Calculated properties

r2SCAN+rVV10 run on W (110), bare, MoOF4 adsorbed on a full inhibitor layer of acetylacetone (enol) (bound by Hacac → C5H7O2* + ½ H2; 2.7 per nm²), less one molecule per cell,, 1.48 nm² cell finished: minimum interatomic distance between O of the adsorbed molecule and W of the substrate surface = 1.98 Å, minimum interatomic distance between Mo of the adsorbed molecule and W of the substrate surface = 2.66 Å, precursor Mo height above the top non-hydrogen atom of the undisturbed layer = -1.2 Å, net QTAIM (Bader) charge of the adsorbed species = -1.93 e